Calculated properties

At the r2SCAN level, FrPb(CO3)F [P-6m2] shows a convex hull distance ΔE$_{hull}$ of 0.0 meV/atom, a crystallographic density D$_{x}$ of 6.51 g/cm3 and a formation energy with SOC of -1.841 eV atom⁻¹. At the r2SCAN level, tetragonal Pd$_{2}$Zn [I4/mmm, #139] shows a Pd 4d partial density of states at the Fermi level per eV per Pd atom of 0.25 and a Zn 3d partial density of states at the Fermi level per eV per Zn atom of 0.007.